First-principles data

crystal & system & functional & remark & overall energy barrier for the domain wall to pass the defect, easier direction [eV] & overall barrier to wall passage through the defect, higher-barrier direction [eV] & domain-wall propagation barrier in the absence of the defect, at equal wall area [eV] \\
\hline
complex of Mg-for-Ga and Hf-for-Ga substitutions at a (21-30)-plane 180° domain wall in the wurtzite phase of GaN & an IDB* with a kink every 2½ cells, whose step moves those kinks, charge 0, defect at (0.333, 0.667, 0) and (-0.667, -0.333, 0) of the non-polar parent's cell, one defect per 87 Å² of wall & r2SCAN+rVV10 & not checked against measurements & 1.273 & 1.347 & 1.138 \\